First-principles data

| Formula | Space group | Case | experimental value | Theory | Remark | Result |
|---|---|---|---|---|---|---|
| Hf3As2S3 | P-62m | on the lattice of Hf3P2S3 | - | DFT-PBEsol | - | density of states within about 0.2 eV of the Fermi energy 0.159 states/eV per atom |
| TaMnCoAl | F-43m | uniaxial strain ∥ [110]: +1.5% | - | PW91 | - | strain energy 2.706 meV/atom; uniaxial tensile stress (negative in compression) 4.493 GPa |
| VWO5 | I4mm | - | - | DFT (LDA) | - | mean atomic volume 16.1 Å³ per atom |
| Mo3CrS4Se4 | P3m1 | - | - | rVV10 | - | bulk modulus B_0 53 GPa |
| GaAs | - | - | band gap = 1.42 eV (300 K, bulk) | HSEsol | - | theoretical band gap E_g 0.93 eV |
| ZrN | P6_3/mmc | - | - | DFT-PBEsol | doubtful | average electron speed at the Fermi level 4.724 10⁵ m/s |
| Rb5CuSe3 | P-62m | ε_biax = +1% in the (11-20) plane | - | DFT-r2SCAN | - | electron band mass 0.29 m_e |
| CuCsClI | P4/mmm | - | - | PET-OMAD-S (machine-learned potential) | - | mean atomic volume 37.7 Å³ per atom |
| Dion–Jacobson layered perovskite CsCa2Nb3O10 | P4/mmm | - | - | DFT-PBE | - | formation enthalpy -2.77 eV/atom |
| VTaSiGe | Pmm2 | at 16 GPa | - | DFT-PBE | - | mean atomic volume 14.1 Å³ per atom |
| MgSiN2 | R3m | - | MgSiN2 (Pna21): band gap = 5.6 eV (X-ray emission and absorption) | HSEsol | - | theoretical band gap E_g 2.64 eV |
| NiFe | Pm-3m | under 7.5 GPa | Fe0.5Ni0.5 (alloy, Fm-3m) at ambient pressure: ordered moment = 2.54 μB (single crystal, for Fe, 300 K, disordered, neutron scattering) | DFT (LDA) | - | density of states within about 0.2 eV of the Fermi energy 1.521 states/eV per atom; spin polarisation in the vicinity of the Fermi level -83.68 %; largest on-site spin moment 2.568 Bohr magnetons |